Simulation summary

At the r2SCAN level, Ba2ZrTiO6 (P4mm) (remark: doubtful: it includes the strain energy of another functional's geometry) shows a total energy with respect to the Fm-3m structure of -1.04 meV atom⁻¹.
According to WC, ZrS2 (P42/nmc) (remark: doubtful: it includes the strain energy of another functional's geometry) has a total energy with respect to the Fm-3m structure of -56.53 meV atom⁻¹.